{"formula": "initially bare amorphous InGaZnO4, after replacing 1.7 O per nm² by 2 Br each", "case": "1.16 nm² cell", "xc": "HSE06//r²SCAN+rVV10", "remark": "one patch of a glass that a learned potential made", "VBM of the upper half of the slab vs. vacuum [eV]": -8.06, "conduction band edge of the slab's upper half on the absolute (vacuum) scale [eV]": -5.21}
{"formula": "surface of amorphous HfO2, initially clean, on which O atoms at an areal density of 0.8 nm⁻² have each been replaced with 2 F", "case": "lateral cell area of 1.20 nm²", "xc": "r²SCAN+rVV10", "remark": "one patch of a glass that a learned potential made", "VBM of the upper half of the slab vs. vacuum [eV]": -7.35, "conduction band edge of the slab's upper half on the absolute (vacuum) scale [eV]": -2.97}